Computed values

Q: What does HSE06 ΔSCF on r²SCAN+rVV10 geometries give for a Xe atom (no bond to the surface) of reacted XeF2 (split into Xe (with no bond to the surface), CH3F (with CH3 from the slab, with no bond to the surface) and F (on Si)) on Si(111), with one CH3 on each top Si atom (coverage 0.87 per nm²) (remark: its lab check passed, but had no case like this; other products may be lower)?
A: The core-level Xe 3d5/2 binding energy (from the vacuum level of the adsorbate-free surface, calibrated to one measured line) is 675.30 eV.